Within harmonic transition-state theory on r2SCAN+rVV10//rev-vdW-DF2, the reaction NH* → H* + N* on Al/Cu-terminated η2-CuAl(001) (axes b < c < a) (remark: the same calculation in rev-vdW-DF2 missed its lab check on barriers) is found to have a log10 of the forward rate coefficient in s⁻¹ at 200 °C of -4.7, a log10 of the forward rate coefficient in s⁻¹ at 300 °C of -1.6, a log10 of the forward rate coefficient in s⁻¹ at 400 °C of 0.5 and a log10 of the reverse rate constant in s⁻¹ at 300 °C, per site at unit coverages of 1.3.
electron attachment to an isolated MoF₅(NiPr₂) molecule with dissociation into neutral MoF₅ and the NiPr₂⁻ anion was studied in r2SCAN-D4//ωB97X-D3(BJ) (remark: not checked against measurements), where its Eth (thermochemical, 0 K) equals 1.53 eV.
the first transition state in the aqueous oxidation of the Ge-Si bond of GeH3-SiH3 (a cluster model of SiGe) by H2O2 with F⁻ (3 further explicit waters, etchant at 1 mol/L, its parts already together, multistep oxidation; at this point: Si-F forms) was studied in ωB97M-V/SMD//B3LYP-D4, where its Wiberg bond index of the Ge–Si bond to the leaving group equals 0.88, its intrinsic atomic orbital (IAO) charge on the Ge center equals 0.09 e and its charge of the departing Si atom in the intrinsic atomic orbital basis equals 0.59 e.
Within r2SCAN on HSE06 geometries, Tc on Hf's site in baddeleyite-type HfO2 (charge 0, spin 3/2, about C1 symmetry, nucleus: Hf with 7 O at 2.05 to 2.27 Å, 3.35 Å from the atom with the most spin) is found to have a net spin within the atom's Voronoi cell of 0.007 electrons.
A surface F atom (bonded to Al, and to Hf of the adsorbate; 0.1 Å below the adsorbate-free surface's top heavy atom; F-Al 1.73 Å, F-adsorbate Hf 2.19 Å) beside reacted HfCl4 (split into Cl3Hf (on F) and Cl (on Al)) on α-Al₂O₃(11̄02) fluorinated to 8.2 terminal F plus 8.2 bridging F per nm² (coverage 0.82 per nm²) was studied in r2SCAN ΔSCF on r2SCAN+rVV10 geometries (remark: its lab check passed, but had no case like this; the surface is metastable, as it has a lower form; other products may be lower), where its EB(F 1s) (adsorbate-free surface E_vac = 0, calibrated to one experimental line) equals 695.30 eV.
Within r2SCAN on HSE06 geometries, a nearest-neighbor V_Zr–W_Hf pair in ordered Hf₀.₅Zr₀.₅O₂ in Pc (polar orthorhombic phase, Hf and Zr in alternate (001) planes, charge -3, spin 1/2, about C1 symmetry, nucleus: O with 1 W at 2.06 Å, 1 Hf at 2.07 Å and 1 Zr at 2.16 Å, 2.06 Å from the atom with the most spin) is found to have a ¹⁷O quadrupole coupling constant of 2.66 MHz and a net spin within the atom's Voronoi cell of 0.045 electrons.
Within PBEsol, C atom adsorption on the (111) surface of iridium in Fm3̄m (unreconstructed, with the B step (close-packed, with a triangular microfacet), on the vicinal (332) surface with terraces 12.5 Å wide, one C per 8.1 Å of step, with C at the step, bonded to 1 Ir of the step's edge, 1 Ir of the terrace and 2 Ir of the step's foot) is found to have a vertical position with respect to the bulk-terminated step edge (positive upward) of -0.94 Å, a lateral position relative to the bulk-terminated step edge (lower-terrace side positive) of 1.64 Å and a shortest carbon-iridium distance of 1.97 Å.
the reactant complex of the gas-phase ligand exchange TaH(CH3)2Cl2 + BH3 → TaH2(CH3)Cl2 + BH2CH3 (singlet) was studied in PBE0-D3(BJ)//ωB97X-D3(BJ) (remark: not checked against measurements), where its enthalpy at 298 K with respect to the infinitely separated reactants equals -158.9 kJ/mol.
antipolar orthorhombic (Pbca) Hf0.5Zr0.5O2 with La on 3.12% of the cation sites and H on 1.56% of the anion sites (stress-free, one quasi-random Zr16Hf15LaO63H cell) was studied in r2SCAN+rVV10 (remark: not checked against measurements), where its energy relative to the polar orthorhombic Pca2_1 phase equals -12.7 meV per formula unit.
Within r2SCAN, Ca-Ti co-doped wurtzite Al₀.₆₇Sc₀.₃₃N with 8.33% Ca and 8.33% Ti on the cation sites (stress-free, one quasi-random Al24Sc16Ti4Ca4N48 cell, single domain) (remark: not checked against measurements) is found to have an e31 piezoelectric coefficient of -0.63 C m⁻², an e15 piezoelectric coefficient of -0.19 C m⁻² and a piezoelectric modulus e31,f of a laterally clamped film of -2.76 C m⁻².
a shorted capacitor of wurtzite GaN (0001) between SrO-ended SrVO3(001) electrodes (8 cation planes thick, cubic perovskite SrVO3 strained to fit the film, abrupt single-domain model) was studied in RPBE on r2SCAN+rVV10 geometries (remark: the same calculation in r2SCAN+rVV10 missed its lab check; an electrode reconstructed; sensitive to spin; carriers spilled into the film in r2SCAN+rVV10, so barriers and fields reflect a pinned band edge, not the interface; includes any change in the interface's bonding), where its change in electron barrier height on polarisation reversal (pointing away from the electrode minus towards it) equals 2.79 eV.
Within r2SCAN ΔSCF on r2SCAN+rVV10 geometries, an O atom (in C3H9O4Si; bonded to C and Si; accepting an H bond from O) of the adsorbed product of the step O-SiHMe(OEt)* + O3 → O-SiMe(OEt)(OOOH)* (earlier: SiHMe(OEt)2 binds at O-H and loses OEt as EtOH) on α-cristobalite SiO₂(101) surface with 4.9 single silanol groups per nm² (coverage 0.61 per nm²) (remark: its lab check passed, but had no case like this; the product may have lower forms) is found to have an EB(O 1s) (adsorbate-free surface E_vac = 0, calibrated to one experimental line) of 538.25 eV, a binding energy offset of the oxygen 1s photoemission peak from the substrate's own peak of 0.27 eV, an initial-state part of BE(O 1s) − BE(substrate O 1s) of 0.41 eV and a final-state (screening) contribution to the O 1s binding energy shift from the substrate line of -0.14 eV.
Within HSE06 on r2SCAN+rVV10 geometries, polar orthorhombic (Pca21) Hf₀.₅Zr₀.₅O₂ with Sr on 6.25% of the cation sites and compensating vacancies on 3.12% of the O sites (clamped to the polar phase's (111) plane at -2% biaxial strain, in its own lowest orientation, one quasi-random Hf15Zr15Sr2O62 cell) (remark: not checked against measurements) is found to have a relative energy (polar Pca2_1 film = 0) of 0.0 meV per formula unit.
Within r2SCAN+rVV10, a 4-atom Fe cluster on bare TaC(100) (lowest flat-lying form) is found to have a min. d(Fe–Fe), intracluster of 2.43 Å, a closest contact with a surface C atom of 1.93 Å, a net Bader charge of the cluster of 0.56 e, a sum of the Hirshfeld spin moments of the cluster atoms of 12.4 μ_B and an adhesion energy relative to the free cluster frozen in its supported geometry (positive = bound) of 9.38 eV.
the reaction Al(CH3CH(CH2)CH3)I2* → Al(CH3CH(CH2)CH3)I* + I* on Al-terminated D023-ZrAl3(110) was studied in RPBE//rev-vdW-DF2 (remark: no saddle was found on the path; a reactant or product has no intact minimum), where its apparent activation energy along the proposed path, relative to the reactant in the gas phase equals -0.99 eV.
Within r2SCAN, the Si_2Ge≡Ge• dangling bond with added Cl, near the SiO₂/relaxed Si₀.₂₅Ge₀.₇₅(001) interface (1.4 Å into the Si0.25Ge0.75 from interface 1) (remark: one site in one model; the site was built around H, so may be tight; a lower structure may be missing; not checked against measurements) is found to have an E_pass (vs. Cl₂ molecules, EF at Si₀.₂₅Ge₀.₇₅ midgap, exothermic if negative) of -1.77 eV and a passivation energy ΔE_pass with HCl as precursor and 1/2 H₂ as by-product (negative = exothermic), EF at midgap of Si₀.₂₅Ge₀.₇₅ of -0.80 eV.
A Zn atom (bonded to 4 O at 1.90 to 2.08 Å) in non-crystalline Ga-Zn oxide of metal composition Ga:Zn = 1:2 (defect-free, quenched sample 3) was studied in r2SCAN (remark: such values missed their lab check; a learned potential made the glass), where its nuclear quadrupole coupling constant C_Q of ⁶⁷Zn equals -21.9 MHz and its quadrupolar asymmetry parameter ηQ equals 0.37.
Within rev-vdW-DF2, the SiBrCl* → SiCl* + Br* elementary reaction on Si-terminated ZrSi₂ ((021) facet, axes c < a < b) (remark: this method missed its lab check) is found to have a barrier height from the adsorbed reactant to the transition state of 0.25 eV.
An O atom (neighbours Ga at 1.84 Å (which has 4 O), Ga at 1.87 Å (5 O), Ga at 1.89 Å (6 O)) in non-crystalline In-Ga oxide of metal composition In:Ga = 1:2 (defect-free, quenched sample 6, 1 eV broadening, energy scale calibrated to ZnO's measured peak) was studied in r2SCAN with half a core hole (remark: not checked against measurements; a learned potential made the glass), where its O K-edge XANES peak height (absolute cross section, peak 1 of 2) equals 1.35 Mb and its O K-edge absorption cross section at the 2nd of 2 peaks equals 1.19 Mb.
N on O's site in ZrSiO4 in I41/amd (net spin 2 μB at charge +3 and 1 μB at charge +2, in a metastable form at charge +2) was studied in DD-r2SCAN (remark: one charge is never the lowest (negative U); the same atoms are lower as another defect), where its (3+/2+) charge transition level above the VBM equals 2.42 eV and its (3+/2+) charge transition level below the CBM equals 5.26 eV.
the reaction chd* → cyclo[CH₂CHCHCHCHCH]* + H* on Mo(110) precovered with 1.8 CH₂CHCHCH₂ per nm² (1.12 nm² cell, chd: 1,3-cyclohexadiene) was studied in harmonic transition-state theory on rev-vdW-DF2 (remark: this method missed its lab check on clean surfaces' barriers; the layer has a lower arrangement that the search missed; any barrier to entering the layer is left out; may be too fast, as any rise to the separated fragments isn't counted), where its log10 of the reactive sticking coefficient at 300 °C, neglecting site blocking by the layer equals 0.0.
Within HSE06 (relaxed in HSE06), Cl on O's site in amorphous In-Ga oxide (In:Ga = 1:5) (at an O site originally bonded to Ga at 1.87 Å, Ga at 1.91 Å, Ga at 1.92 Å) (remark: a learned potential made the glass; not checked against measurements; one site in one model; includes a lasting rearrangement of the glass) is found to have a reaction energy ΔE for V_O (charge 0) + ½Cl₂ → filled site (charge +1) with EF at the conduction band minimum (negative if favourable) of -1.66 eV and a reaction energy ΔE for V_O (charge +2) + ½Cl₂ → filled site (charge +1) with EF at the conduction band minimum (negative if favourable) of -1.40 eV.
TiO₂ in the rutile structure with In on 1 of the Ti sites and Cl on 1 of the O sites in 16 formula units (lowest arrangement found, stress-free, space group Cm, the ideal rutile cell's axes a ≤ b, single domain at 0 K and fixed strain) was studied in r2SCAN+rVV10 with PBEsol's Born charges and ε∞ (remark: this method missed its lab check; the rutile cell can't hold a distortion that may lower it; the cell is polar, so this may be a frozen ferroelectric's response; undoped rutile TiO2 comes out much too soft), where its secant permittivity along c between ±1 MV/cm equals 242, its induced dipole moment per unit volume along c in a 1 MV/cm field equals 21.32 μC/cm2 and its stored energy density ∫E dP from 0 to 1 MV/cm along c equals 8.92 J/cm³.
Within r2SCAN, the V_Ti defect in tetragonal strontium titanium oxide in I4/mcm (net spin 0 μB at charge 0 and 1 μB at charge -1, in a metastable form at charge 0) (remark: a lower electronic state was found; one charge is never the lowest (negative U); one charge would lose its carrier to a band; depends on the cell's size; may include a distortion of the host itself; such values missed their lab check) is found to have a spectral width of the emission at T = 0 K (e⁻ capture, initial q = 0) of 0.41 eV.